DFT results

formula	symmetry	case	functional	volume [A^3/atom]
orthorhombic Ti2TaNbSi2Ge2	Pmm2	1:1 superlattice	PBE	16.1
CuAu-I-type Ga2SbAs	-	1:1 superlattice	r²SCAN+rVV10	25.5